First-principles data

Within DD-PBE0 on HSE06 geometries, Sb on N's site in wurtzite AlN in P63mc (charge +1, spin 1/2, about C3v symmetry, nucleus: N with 4 Al at 1.87 to 1.92 Å, 3.29 Å from the atom with the most spin, mean of 3 alike) is found to have an isotropic ¹⁴N hyperfine coupling a of 6.22 MHz, an axial ¹⁴N hyperfine coupling b (A∥ = a + 2b) of 1.98 MHz, a quadrupole coupling eQVzz/h of ¹⁴N of 0.44 MHz and a net spin on the atom (in its Voronoi cell) of 0.039 electrons.